Simulation summary

* vanadium monoboride deposited on silicon(100): r2SCAN with HSE06 band edges (remark: this method failed its lab check) electron barrier 0.50 eV, hole barrier 0.62 eV
* lithium(110) on a zircon-structured zirconium silicate (100) substrate: r2SCAN+rVV10 with HSE06 band edges electron barrier 1.04 eV
* nickel monoaluminide (110) on a rock salt-structured vanadium carbide (110) substrate: r2SCAN+rVV10 spacing 1.78 Å
* potassium tantalate–calcium zirconate heterointerface grown on SrTiO<sub>3</sub>(001): a dielectric-dependent hybrid with spin–orbit coupling hole barrier from the first layer into the second 0.096 eV, theoretical first layer's gap 3.854 eV, theoretical second layer's gap 6.229 eV
* thorium monophosphide (100)/zinc tin phosphide (100) stack: r2SCAN+rVV10 shortest distance across 2.93 Å, interface dipole -1.53 eV
* trichromium silicide deposited on F-terminated diamond(110): r2SCAN with HSE06 band edges (remark: this method failed its lab check) electron barrier 0.37 eV, hole barrier 4.93 eV
* rubidium hydride (100)/barium hydride chloride (001) stack: r2SCAN+rVV10 with HSE06 band edges valence offset (film less substrate) 0.76 eV, conduction offset (film less substrate) 0.22 eV
* W on InAs(001): r²SCAN interface energy 1.74 J/m²